{"formula": "H-terminated Si(100)-(2×1) (one H per dimer atom)", "case": "surface Si atom (bonded to H and Si, and to 2 C of the adsorbate; 2.4 Å above the adsorbate-free surface's top heavy atom) beside reacted InMe3 (split into CH3In (on Si) and 2 × CH3 (on Si)), coverage 0.85 × 10¹⁴ cm⁻²", "xc": "HSE06 ΔSCF on r²SCAN+rVV10 geometries", "remark": "its lab check passed, but had no case like this; other products may be lower", "core-level Si 2p3/2 binding energy (from the vacuum level of the adsorbate-free surface, calibrated to one measured line) [eV]": 104.87, "core-level Si 2p3/2 binding-energy shift (relative to the substrate's own line) [eV]": 0.96}